HISS predicts that W8V(100) surface (I4/mmm, #139) (9.4 Å slab) (remark: doubtful: it includes the strain energy of another functional's geometry) has a surface energy of 4.87 J/m².
hybrid DFT (HSE06) gives Al5Fe2Ti(100) surface (I4/mmm, #139) (7.8 Å slab) (remark: doubtful: it includes the strain energy of another functional's geometry) a surface energy of 1.66 J/m².
WC predicts that Cu3Rh(100) surface (I4/mmm, #139) (7.3 Å slab) (remark: doubtful: it includes the strain energy of another functional's geometry) has a surface energy of 2.03 J/m².
DFT-PBEsol gives the (001) surface of BaAuGa2 (Cmcm) (10.8 Å film) a surface energy of 0.84 J/m².
hybrid DFT (HSE06) predicts that GaZnMn4C2(11-20) surface (P-6m2, #187) (7.1 Å slab) (remark: doubtful: it includes the strain energy of another functional's geometry) has a surface energy of 1.86 J/m².
SevenNet-l3i5 (machine-learned potential) gives AlIr4(100) surface (I4/m, #87) (9.0 Å slab) a surface energy of 2.70 J/m².
optB88-vdW gives Heusler SnPd2Sc(110) surface (Fm-3m, #225) (9.2 Å slab) (remark: doubtful: it includes the strain energy of another functional's geometry) a surface energy of 1.23 J/m².
MACE-MPA-0 (machine-learned potential) gives GaNi2Sc3(110) surface (P4/mmm, #123) (9.0 Å slab) a surface energy of 1.14 J/m².